| Crystal | Symmetry | Method | Mean atomic volume [Å3/atom] |
|---|---|---|---|
| WHf4C5 | R3m | PET-OMAD-S (machine-learned potential) | 14.9 |